| Crystal | Space group | System | Method | Remark | Result |
|---|---|---|---|---|---|
| Pt$_5$LiAg$_2$ | I4/mmm | - | PET-MAD-S 1.6 (machine-learned potential) | - | atomic volume 15.3 Å³ per atom |
| Na$_2$BeSnP$_2$ | P3m1 | on the lattice of Na2BeGeP2 | HSE06 hybrid DFT | - | theoretical E$_g$ (direct) 2.141 eV |
| La$_2$NiAlO$_6$ | R$\bar{3}$ | spins alternating (0001) planes | r2SCAN meta-GGA | - | atomic volume 11.1 Å³ per atom |
| L10 TiIr | - | - | DFT-LDA | - | electronic density of states near the Fermi level (within about 0.2 eV) 0.983 states/eV per atom; mean Fermi velocity ⟨v$_F$⟩ 4.378 10⁵ m/s |
| Y$_2$FeC | Immm | no spin | GGA-PBEsol | - | atomic volume 20.2 Å³ per atom |
| RbMgBiCl$_6$ | P312 | - | PBEsol+D3(BJ) | doubtful: it relaxed to a cell whose proportions differ from the given one's by over 8% | harmonic average of the effective mass of holes over crystal directions 2.815 m_0 |
| HfSi | Cmmm | - | LAK | - | electronic density of states near the Fermi level (within about 0.2 eV) 0.422 states/eV per atom; mean Fermi velocity ⟨v$_F$⟩ 5.696 10⁵ m/s |
| PbSn$_4$Se$_5$ | C2/m | - | GAM | doubtful: the gap is so narrow that the bands may be crossed or inverted | theoretical bandgap energy 0.12 eV |
| Ba2CrNbO6 | Fm-3m | -0.8% uniaxial strain along [111] | PET-OMat-S (machine-learned potential) | not the ground state | energy relative to the unstrained structure 0.663 meV atom⁻¹; axial stress under uniaxial loading (tensile positive) -1.952 GPa |
| Pb$_4$SnSe$_3$Te$_2$ | R3m | +1.5% biaxial strain in the (11-20) plane, other dimensions held | r2SCAN meta-GGA | doubtful: the cells may differ in a second way, such as a distortion that only some of them made, so their differences needn't come from the stated change | energy relative to the unstrained structure 0.794 meV atom⁻¹; half-trace of the in-plane stress tensor (compression negative) 0.842 GPa |
| La$_2$Mn$_3$ZnSi$_4$ | P$\bar{4}$m2 | spins ferromagnetic | r2SCAN meta-GGA | - | electronic density of states near the Fermi level (within about 0.2 eV) 0.409 states/eV per atom; spin polarisation of the electronic states near the Fermi level -34.09 %; maximum spin magnetic moment on a single atom 3.591 μB |
| Mg$_4$Ge$_3$Se$_5$Te$_2$ | R3m | on the lattice of Mg4Sn3Se5Te2 | r2SCAN meta-GGA | - | mean NN distance 2.896 Å; ⟨d$_{NN}$⟩ (Ge site, 6-fold coordination) 2.964 Å |
| TaTi$_2$Si$_2$C$_5$ | P3m1 | - | MACE-MPA-0 (machine-learned potential) | - | formation enthalpy -0.07 eV atom⁻¹ |
| PbGe2Si3N8 | Pm | - | MACE-MPA-0 (machine-learned potential) | - | atomic volume 12.4 Å³ per atom |
| CNAS (Ca$_3$Al$_3$Si$_2$NbO$_{14}$) | - | - | WC | doubtful | conduction-band effective mass 2.57 m_0 |
| C$_6$H$_{12}$N$_2$S$_4$ | P$\bar{1}$ | at 2 GPa | HSE06+D3(BJ) | - | theoretical bandgap energy 1.09 eV |
| Ag$_7$Cu | Cmmm | - | r2SCAN meta-GGA | - | electronic density of states near the Fermi level (within about 0.2 eV) 0.241 states/eV per atom |
| MnNi$_2$As | P4/mmm | - | PET-OMat-S (machine-learned potential) | - | Hill-averaged shear modulus G$_H$ 49.88 GPa; modulus of elasticity (Hill average) 130.1 GPa; single-crystal elastic constant C11 158.4 GPa; single-crystal elastic constant C12 61.58 GPa; single-crystal elastic constant C13 94.69 GPa; single-crystal elastic constant C33 197.4 GPa |
| TlSe-type InGaTe2 | I4/mcm | -2% biaxial strain in the (100) plane | MACE-MPA-0 (machine-learned potential) | - | energy relative to the unstrained structure 4.083 meV atom⁻¹; half-trace of the in-plane stress tensor (compression negative) -1.064 GPa |
| Ta3Mo2CN4 | P3m1 | - | PET-OMat-S (machine-learned potential) | - | Hill-averaged shear modulus G$_H$ 201.3 GPa; modulus of elasticity (Hill average) 505.7 GPa; single-crystal elastic constant C11 610.2 GPa; single-crystal elastic constant C12 202.7 GPa; single-crystal elastic constant C13 189.4 GPa; single-crystal elastic constant C33 731.9 GPa |
| TaV3Ir2Co4 | Pmn21 | - | GGA-PBEsol | - | electronic density of states near the Fermi level (within about 0.4 eV) 0.966 states/eV per atom |
| AgIn$_5$ | I4/mcm | - | HSE12 | - | atomic volume 25.1 Å³ per atom |
| La$_2$Te$_2$S | R$\bar{3}$m | +1.5% biaxial strain in the (0001) plane | r²SCAN+D3(BJ) | - | atomic volume 36.0 Å³ per atom |
| Zn$_3$SeTe$_2$ | Cc | - | PBEsol+D3(BJ) | doubtful: it includes the strain energy of another functional's geometry | formation enthalpy -0.39 eV atom⁻¹ |